Simulation summary

MgRb6S4 in P63mc was studied in r2SCAN+rVV10, where its nearest-neighbour bond length d(Mg–S) equals 2.50 Å and its nearest-neighbour bond length d(Rb–S) equals 3.26 Å.